According to r2SCAN + SOC, CrO6SnTi (P42nm, tetragonal) has an orbital moments (spins along a, Cr) of -0.029 μB.
According to r2SCAN + SOC, Pt4RhRu (P4/mmm, tetragonal) has an orbital moments (spins along c, Rh) of 0.047 μB and an orbital moments (spins along a, Rh) of 0.042 μB.
According to r2SCAN + SOC, Ir12Mn3Ni (P4/mmm, tetragonal) has an orbital moments (spins along c, Ni) of -0.020 μB and an orbital moments (spins along [110], Ni) of -0.017 μB.
According to r2SCAN + SOC, Co6Hf2Mn (Fmmm, orthorhombic) has an orbital moments (spins along c, Mn) of 0.017 μB, an orbital moments (spins along a, Hf) of -0.038 μB and an orbital moments (spins along a, Mn) of 0.023 μB.
According to r2SCAN + SOC, Fe2Pd9Zn (P4/mmm, tetragonal) has an orbital moments (spins along a, Fe) of 0.061 μB.
At the r2SCAN + SOC level, CrRh2Zn (Fm-3m, cubic) shows an orbital moments (spins along c, Cr) of -0.003 μB and an orbital moments (spins along a, Cr) of -0.002 μB.
According to r2SCAN + SOC, FeIr3Si4Zr2 (P-4m2, tetragonal) has an orbital moments (spins along c, Zr) of 0.007 μB.
At the r2SCAN + SOC level, C7Mn2Y5 (Cmmm, orthorhombic) shows an orbital moments (spins along b, Mn) of -0.004 μB and an orbital moments (spins along c, Mn) of 0.003 μB.
According to r2SCAN + SOC, Co2Fe3Ir (Cmmm, orthorhombic) has an orbital moments (spins along a, Ir) of 0.117 μB and an orbital moments (spins along c, Ir) of 0.118 μB.
At the r2SCAN + SOC level, Br6Mn2Pb (C2/m, monoclinic) shows an orbital moments (spins along b, Mn) of 0.013 μB and an orbital moments (spins along [−0.02 0 1], Mn) of 0.014 μB.
According to r2SCAN + SOC, Ti6CoIn2 (P-62m) has an orbital moments (spins along c, Co) of 0.006 μB.
According to r2SCAN + SOC, Zr4Co3Rh (Pm) has an orbital moments (spins along [−0.88 0 1], Rh) of 0.005 μB and an orbital moments (spins along [1 0 0.64], Rh) of 0.003 μB.